formula & space group & case & functional & Θ$_{D}$ (elastic) [K] & measured \\
\hline
AlB4N5 & I-4 & - & DFT (r2SCAN) & 1563 & - \\
AgCdPS4 & I-4 & - & DFT-PBEsol & 208.1 & - \\
Sc$_{2}$YS & R-3m, No. 166 & - & DFT-PBEsol & 316.3 & - \\
Co$_{2}$NiAgAl$_{4}$ & Pmm2, No. 25 & using the Co$_{2}$NiCuAl$_{4}$ cell parameters & DFT-PBEsol & 533.5 & - \\
KHF2 & R-3m & - & DFT (LDA) & 191.1 & - \\
Ba2Zn2Pb & C2/c & - & DFT-PBEsol & 151.9 & - \\
AlB2-type VB2 & P6/mmm & - & hybrid DFT (HSE06) & 1198 & Debye temperature 810 K (calorimetric, low temperature, acoustic modes only convention, low-temperature heat capacity) \\
Ni$_{2}$CuAl$_{4}$ & C2/m, No. 12 & - & DFT (r2SCAN) & 455.4 & - \\